Computed values

glassy SiN0.562 (density 2.362 g/cm³) by r2SCAN+rVV10 (remark: a learned potential made the glass; this method failed its lab check; its conductivities tend to be low) → Allen–Feldman κ at 100 K 0.407 W m⁻¹ K⁻¹, Allen–Feldman κ at 150 K 0.588 W m⁻¹ K⁻¹, Allen–Feldman κ at 200 K 0.705 W m⁻¹ K⁻¹, Allen–Feldman κ at 250 K 0.782 W m⁻¹ K⁻¹, Allen–Feldman κ at 400 K 0.898 W m⁻¹ K⁻¹, Allen–Feldman κ at 500 K 0.932 W m⁻¹ K⁻¹
amorphous Si51B39P10 oxide by r2SCAN+rVV10 (remark: a learned potential made the glass) → constant-volume specific heat (harmonic approximation, 500 K) 1.04 kJ/(kg K), constant-volume specific heat (harmonic approximation, 600 K) 1.12 kJ/(kg K)
glassy SiC1.222 (density 2.660 g/cm³) by r2SCAN with HSE06's shift (remark: a learned potential made the glass; this method failed a lab check: refractive index) → optical constant n at 633 nm 2.916
glassy AsSbSe (atomic ratio As:Sb:Se = 27:23:50) by r2SCAN+rVV10 (remark: a learned potential made the glass; its conductivities tend to be high) → Cahill minimum lattice thermal conductivity at room temperature 0.27 W m⁻¹ K⁻¹, Cahill-Pohl minimum thermal conductivity at high temperature 0.28 W m⁻¹ K⁻¹, longitudinal wave velocity 2.30 km s⁻¹, transverse sound speed cT 1.21 km s⁻¹
amorphous Zn79Si21 oxide by r2SCAN+rVV10 (remark: a learned potential made the glass) → constant-volume specific heat (harmonic approximation, 500 K) 0.631 kJ/(kg K), constant-volume specific heat (harmonic approximation, 600 K) 0.654 kJ/(kg K)
glassy Zn–Ga–O (23.2 at.% Zn, 21.4 at.% Ga and 55.4 at.% O) by r2SCAN+rVV10 (remark: a learned potential made the glass; this method failed its lab check; its conductivities tend to be low) → Allen-Feldman thermal conductivity at room temperature 0.787 W m⁻¹ K⁻¹, coefficient of thermal diffusivity at room temperature 0.303 mm²/s
glassy Si–La–O–N (30.8 at.% Si, 8.7 at.% La, 32.1 at.% O and 28.4 at.% N) by r2SCAN+rVV10 (remark: a learned potential made the glass) → material density 3.76 g/cm³
glassy La2O3, Co substituting for La (Co_La), site-to-site average by HSE06 hybrid DFT (remark: this method missed its lab check; a learned potential made the glass) → vertical (Franck–Condon) -1 → -2 transition level above the VBM 4.58 eV, vertical transition level (-1 → -2), depth below the conduction band minimum 0.18 eV, vertical (Franck–Condon) -2 → -1 transition level above the VBM 2.23 eV, vertical transition level (-2 → -1), depth below the conduction band minimum 2.53 eV
glassy SiC:H (55 at.% Si, 35 at.% C and 10 at.% H, density 2.130 g/cm³) by r2SCAN+rVV10 (remark: a learned potential made the glass) → constant-volume specific heat (harmonic approximation, 500 K) 1.01 kJ/(kg K), constant-volume specific heat (harmonic approximation, 600 K) 1.07 kJ/(kg K)
glassy La–Al–Ba–O–N (27 at.% La, 12.9 at.% Al, 4.4 at.% Ba, 38.4 at.% O and 17.3 at.% N) by r2SCAN+rVV10 (remark: a learned potential made the glass) → material density 5.56 g/cm³
glassy Ge–La–Nb–Pb–O (10 at.% Ge, 9.3 at.% La, 9.3 at.% Nb, 7.1 at.% Pb and 64.3 at.% O) by r2SCAN+rVV10 (remark: a learned potential made the glass) → material density 5.873 g/cm³, E-modulus 65.171 GPa, average number of nearest neighbors per cation 5.687, average bond length d_avg 2.216 Å, formation energy -2.589 eV/atom
glassy Al–Si–O (18.2 at.% Al, 18.2 at.% Si and 63.6 at.% O) by r2SCAN+rVV10 (remark: a learned potential made the glass) → constant-volume specific heat (harmonic approximation, 100 K) 0.254 kJ/(kg K), constant-volume specific heat (harmonic approximation, 150 K) 0.415 kJ/(kg K), constant-volume specific heat (harmonic approximation, 200 K) 0.552 kJ/(kg K), constant-volume specific heat (harmonic approximation, 250 K) 0.667 kJ/(kg K), constant-volume specific heat (harmonic approximation, 300 K) 0.761 kJ/(kg K), constant-volume specific heat (harmonic approximation, 400 K) 0.900 kJ/(kg K)
amorphous S60As22Ga18 by r2SCAN+rVV10 (remark: a learned potential made the glass; this method failed its lab check; its conductivities tend to be low) → Allen–Feldman κ at 600 K 0.239 W m⁻¹ K⁻¹
amorphous Hf71Al19Zr10 oxynitride with 26% N by r2SCAN+rVV10 (remark: a learned potential made the glass; this method failed its lab check; its conductivities tend to be low) → Allen-Feldman thermal conductivity at room temperature 0.826 W m⁻¹ K⁻¹, coefficient of thermal diffusivity at room temperature 0.331 mm²/s
melt-quenched amorphous CoTaSi (atomic ratio Co:Ta:Si = 67:18:15) by r2SCAN meta-GGA (remark: a learned potential made the glass; some cells are partly ordered) → constant-volume specific heat (harmonic approximation, 100 K) 0.177 kJ/(kg K), constant-volume specific heat (harmonic approximation, 150 K) 0.236 kJ/(kg K), constant-volume specific heat (harmonic approximation, 200 K) 0.268 kJ/(kg K), constant-volume specific heat (harmonic approximation, 250 K) 0.286 kJ/(kg K), constant-volume specific heat (harmonic approximation, 300 K) 0.297 kJ/(kg K), constant-volume specific heat (harmonic approximation, 400 K) 0.309 kJ/(kg K)
glassy Zr–Y–O (24.3 at.% Zr, 10.9 at.% Y and 64.9 at.% O) by r2SCAN with HSE06's shift (remark: a learned potential made the glass) → calculated optical band gap (Tauc) 5.076 eV, optical constant n at 633 nm 2.124
amorphous Si67Al33 oxynitride with 37% N by r2SCAN+rVV10 (remark: a learned potential made the glass; this method failed its lab check; its conductivities tend to be low) → Allen-Feldman thermal conductivity at room temperature 1.20 W m⁻¹ K⁻¹, coefficient of thermal diffusivity at room temperature 0.573 mm²/s
glassy Zr–Al–O (27.3 at.% Zr, 7.3 at.% Al and 65.5 at.% O) by r2SCAN with HSE06's shift (remark: a learned potential made the glass) → calculated optical band gap (Tauc) 5.227 eV, optical constant n at 633 nm 2.110
glassy GeSbTe (atomic ratio Ge:Sb:Te = 13:8:79) by r2SCAN+rVV10 (remark: a learned potential made the glass) → material density 5.60 g/cm³
glassy GeSbSeS (atomic ratio Ge:Sb:Se:S = 11:31:25:33) by r2SCAN+rVV10 (remark: a learned potential made the glass; this method failed its lab check; its conductivities tend to be low) → Allen-Feldman thermal conductivity at room temperature 0.165 W m⁻¹ K⁻¹, coefficient of thermal diffusivity at room temperature 0.124 mm²/s
amorphous Ge16Ga5Se79 by r2SCAN+rVV10 (remark: a learned potential made the glass) → material density 4.212 g/cm³, E-modulus 13.290 GPa, mean coordination 2.454, average bond length d_avg 2.379 Å, formation energy -0.136 eV/atom
glassy In–Ga–Zn–O (29.4 at.% In, 7.3 at.% Ga, 4.1 at.% Zn and 59.2 at.% O) by r2SCAN+rVV10 (remark: a learned potential made the glass) → Cahill minimum lattice thermal conductivity at room temperature 0.89 W m⁻¹ K⁻¹, Cahill-Pohl minimum thermal conductivity at high temperature 0.99 W m⁻¹ K⁻¹, longitudinal wave velocity 4.93 km s⁻¹, transverse sound speed cT 2.48 km s⁻¹
amorphous Sn66Zn15Ga12Ge7 oxide by r2SCAN+rVV10 (remark: a learned potential made the glass) → material density 6.174 g/cm³, E-modulus 118.959 GPa, average number of nearest neighbors per cation 5.395, average bond length d_avg 2.023 Å, formation energy -1.751 eV/atom
amorphous Si63Ba37 oxynitride with 51% N by r2SCAN meta-GGA (remark: a learned potential made the glass) → DC dielectric constant 11.125